Simulation summary

r2SCAN+rVV10//rev-vdW-DF2 predicts that the reaction SiH3Cl* → SiH3* + Cl* on Ru/Si-terminated CsCl-type RuSi(110) precovered with 7.2 Cl per nm² (0.97 nm² cell) (remark: not checked against measurements; the layer rearranges into a higher form than its reference, and a lower one may exist) has a reaction energy for separately adsorbed reactants and products of 0.38 eV.
optB88-vdW//rev-vdW-DF2 gives the fragmentation of adsorbed Rh(PF3) into one Rh adatom and adsorbed PF3 on Rh(111) already carrying 6.0 P adatoms per square nanometer (1.01 nm² cell) (remark: this method puts whole depositions too far uphill; the surface itself rearranges) a reaction energy for separately adsorbed reactants and products of -0.10 eV.
RPBE//r2SCAN+rVV10 gives the etch step (*Ge)GeF3 + H2O(g) → *GeH + GeF3(OH)(g) (H2O breaking the last Ge-Ge back bond; once the site has reacted with 2 F2) on Ge(100)-(2×1), with one F on each dimer atom (1.28 nm² cell) (remark: not checked against measurements; may include the relief of strain in an etched pit; other bonds change too) a net energy change from isolated reactants to isolated products of -0.37 eV, a ΔE_rxn from isolated reactants to adsorbed products (before desorption) of -0.10 eV and a desorption energy E_des of the volatile product of -0.26 eV.
RPBE//rev-vdW-DF2 predicts that the reaction AlH2I* → AlHI* + H* on Al/Cu-terminated θ-CuAl2(101) (remark: this method puts whole depositions too far uphill) has a reaction energy for separately adsorbed reactants and products of -0.18 eV.
rev-vdW-DF2 on r2SCAN+rVV10 geometries gives the reaction Si-O + CH3OH → Si-OCH3 + H-O of one molecule with one Si-O bond in organosilicate glass (SiCOH) in porous form (methyl:Si = 2:3, cell formula Si27C18O45H54) (at one 1.61 Å bond picked as typical, with the attacked Si bonded to 4 O, and the leaving O to 2 Si at an angle of 143° to the bond) (remark: the same calculation in r2SCAN+rVV10 missed its lab check on reaction energies; the glass is a bond-switching model) a net reaction energy E_rxn (reference: molecule in vacuum and empty glass matrix, negative values favorable) of 0.14 eV.
RPBE//rev-vdW-DF2 predicts that HCOOH* → COOH* + H* on Ru(0001) precovered with 5.9 CO/nm² (1.02 nm² cell) (remark: not checked against measurements) has a reaction energy for separately adsorbed reactants and products of -0.61 eV.
RPBE//r2SCAN+rVV10 predicts that the etch step (*Cl)(*SbH)GaCl2 → the surface without it + GaCl3(g) (GaCl3 leaving; once the site has reacted with 3 HCl) on bare GaSb(110) (1.58 nm² cell) (remark: not checked against measurements) has a reaction energy to the separated products of 0.40 eV.
rev-vdW-DF2 gives the reaction C2H6* → 2 CH3* on Al/Cu-terminated η2-CuAl(001) (axes b < c < a) (remark: not checked against measurements) a reaction energy for separately adsorbed reactants and products of -0.50 eV.
RPBE//rev-vdW-DF2 predicts that Zr(C2H5)Br3(ads) → Zr(C2H4)Br3(ads) + H(ads) on Al-terminated D023-ZrAl3(110) (remark: this method puts whole depositions too far uphill) has a reaction energy for separately adsorbed reactants and products of 0.04 eV.
r2SCAN+rVV10 predicts that the reaction B-O + HCl → B-Cl + H-O of one molecule with one B-O bond in borosilicate glass with four B to 15 Si (modelled as Si30B8O72) (at one 1.36 Å bond picked as typical, with the attacked B bonded to 3 O, and the leaving O to 1 B and 1 Si at an angle of 149° to the bond) (remark: this method missed its lab check on reaction energies; the glass is a bond-switching model; the attacked bond doesn't fully break) has a net reaction energy E_rxn (reference: molecule in vacuum and empty glass matrix, negative values favorable) of 0.46 eV.
HSE06-D3(BJ)//r2SCAN+rVV10 gives the reaction O-SiH2(NHtBu)* + MeOH → O-SiH2(OMe)* + tBuNH2 (co-reactant's ligand exchange; following O-H* + SiH2(NHtBu)2 → O-SiH2(NHtBu)* + tBuNH2; the grafted Si is bonded to one O of the surface) on (101)-oriented alpha-cristobalite SiO2 with a silanol number of 4.9 OH/nm2 (all single silanols) (1.63 nm² cell) (remark: not checked against measurements; the by-product is still bonded) an E(adsorbed products before desorption) − E(separated reactants) of -0.30 eV and a desorption energy of the gaseous byproduct of 0.24 eV.
PBE0-D3(BJ) on r2SCAN+rVV10 geometries predicts that the reaction Ta-N + HCl → Ta-Cl + H-N of one molecule with one Ta-N bond in a-Ta3N5 (at one 1.97 Å bond picked for a low transition state, with the attacked Ta bonded to 5 N, and the leaving N to 3 Ta at angles of 100° and 135° to the bond) (remark: the same calculation in r2SCAN+rVV10 missed its lab check on reaction energies; a learned potential made the glass; other bonds change too; the search is unsure in glasses with a metal; the molecule falls apart with no barrier; the attacked bond doesn't fully break) has a net reaction energy E_rxn (reference: molecule in vacuum and empty glass matrix, negative values favorable) of -0.34 eV.
r2SCAN+rVV10//rev-vdW-DF2 gives the reaction Hf(N(CH3)2)CpN* + H* → HfCpN* + HN(CH3)2* on Hf/N-terminated HfN(100) (remark: this method puts whole depositions too far uphill) a reaction energy for separately adsorbed reactants and products of 1.63 eV.
rev-vdW-DF2//r2SCAN+rVV10 gives the etch step (*Br)2(*O)2(*OH)3YBr → the surface without it + YBr3(g) (YBr3 leaving; once the site has reacted with 3 HBr) on clean (111) surface of bixbyite Y2O3 (1.94 nm² cell) (remark: not checked against measurements) a reaction energy to the separated products of 5.22 eV.
optB88-vdW//rev-vdW-DF2 predicts that the bond-breaking step Si2H6* → SiH3SiH2* + H* on fluorine-precovered iridium (211), 12.8 F nm⁻² (1.09 nm² cell) (remark: not checked against measurements; the layer rearranges into a higher form than its reference, and a lower one may exist; a pose with a barely broken bond is lower; an adsorbed state may be short-lived; it may split as it lands; an adsorbate has partly split) has a reaction energy for separately adsorbed reactants and products of -0.76 eV.
optB88-vdW//rev-vdW-DF2 predicts that CoH(PF3)3* → Co(PF3)3* + H* on Co/Si-terminated CoSi2(110) (remark: this method puts whole depositions too far uphill) has a reaction energy for separately adsorbed reactants and products of -0.21 eV.
rev-vdW-DF2//r2SCAN+rVV10 gives the reaction SiCl3* + H* → SiCl2* + HCl(g) (elimination from an adsorbed fragment; the group's Cl leaves with the other site's H, and its Si atom bonds to that site) at two neighbouring rebonded atoms at a step's foot (Si-SiCl3 and Si-H) on H-covered Si(001)-(2×1) with rebonded SB step edges, apart from the reacting sites (4.73 nm² cell) (remark: not checked against measurements) a reaction energy to the separated products of 1.88 eV.
optB88-vdW//rev-vdW-DF2 gives TiF3* → TiF2* + F* on Si/Ti-terminated Ti5Si3(0001) (remark: this method puts whole depositions too far uphill; the program warned about an electronic state) a reaction energy for separately adsorbed reactants and products of -0.41 eV.
optB88-vdW//rev-vdW-DF2 gives the reaction CH* → C* + H* on Si-terminated tetragonal WSi2(112) precovered with 4.8 F per nm² (1.24 nm² cell) (remark: not checked against measurements; the surface itself rearranges) a reaction energy for separately adsorbed reactants and products of 1.15 eV.
PBE0-D3(BJ) on r2SCAN+rVV10 geometries predicts that the reaction Sr-O + NH3 → Sr-NH2 + H-O of one molecule with one Sr-O bond in a-SrTiO3 (lowest found in a search over such bonds) (remark: the same calculation in r2SCAN+rVV10 missed its lab check on reaction energies; a learned potential made the glass; the search is unsure in glasses with a metal; the attacked bond doesn't fully break) has a net reaction energy E_rxn (reference: molecule in vacuum and empty glass matrix, negative values favorable) of 0.05 eV.
r2SCAN+rVV10//rev-vdW-DF2 gives the SiH2Cl2* → SiH2Cl* + Cl* step on Si-terminated NbSi2(10-12) at a N(CH3)2 precoverage of 3.9 nm⁻² (1.53 nm² cell) (remark: not checked against measurements; an adsorbed state may be short-lived; it may split as it lands; the surface itself rearranges) a reaction energy for separately adsorbed reactants and products of -1.00 eV.
r2SCAN+rVV10//rev-vdW-DF2 gives the reaction H2* → 2 H* on Al-terminated Al3Ta(110) precovered with 17.2 Al per nm² (1.4 nm² cell) (remark: not checked against measurements; a stray imaginary mode, so a lower structure may lie near) a reaction energy for separately adsorbed reactants and products of -0.13 eV.
rev-vdW-DF2 predicts that the reaction RuF* → Ru* + F* on Al/Ru-terminated RuAl(110) (remark: this method puts whole depositions too far uphill) has a reaction energy for separately adsorbed reactants and products of 0.22 eV.
RPBE//r2SCAN+rVV10 predicts that the ligand transfer Cl* + Zn(C2H5)2 → C2H5* + ZnCl(C2H5), which hands C2H5 to a top Hf atom (originally bonded to 4 O and 3 Cl) on chlorinated m-HfO2(-111) with 9.2 Cl/nm² (1.31 nm² cell) (remark: not checked against measurements; includes the strain of a crowded layer) has a reaction energy from the separated reactants to the separated products, in the surface's lowest form found of 0.73 eV.